Q: What does r2SCAN meta-GGA give for AuIr2Mg6 (space group P-3m1)?
A: The plasma frequency is 4.74 eV, the rms Fermi velocity is 6.01 ×10⁵ m/s, the resistivity times mean free path is 15.0 ×10⁻¹⁶ Ω m², the lowest plasma frequency is 4.33 eV, the highest plasma frequency is 4.93 eV and the resistivity times mean free path along best axis is 14.4 ×10⁻¹⁶ Ω m².

Q: What does r2SCAN meta-GGA give for MnCuSrSe3 (space group Cmcm)?
A: The volume is 21.9 Å³ per atom.